Simulation summary

Compound  Symmetry  Case  Method  Remark  Result
OsSi  Pm-3m  Os on Si's site paired with one Si vacancy  RPBE  the same calculation in r2SCAN missed its lab check on diffusion in compounds; uses lower magnetic states in which it wasn't relaxed  effective formation energy (stoichiometric crystal at 300 °C) 4.51 eV
single Al vacancy on CuAl(100) (C2/m structure, Al/Cu termination)  -  cut: ideal, termination: lowest energy, cell angle β: 125°  r²SCAN  not checked against measurements; its lowest form is Al vacancy plus Cu vacancy plus Cu adatom; this ideal face wouldn't be stable in equilibrium  effective formation energy (against the bulk, stoichiometric crystal at 300 °C) 0.83 eV
the Al adatom on Al-terminated D513 Cu2Al3(0001)  -  ideal cut  GGA-PBEsol  not checked against measurements; another, rearranged cut of this plane is lower; this ideal face wouldn't be stable in equilibrium  effective formation energy (against the bulk, stoichiometric crystal at 300 °C) 0.00 eV
vacancy on the Al sublattice at the Al/Zr-terminated (100) facet of L1_2-type Zr3Al  -  as-cleaved surface cell kept, top atoms shifted to the lowest minimum found  GGA-PBEsol  not checked against measurements  effective formation energy (against the bulk, stoichiometric crystal at 300 °C) 1.03 eV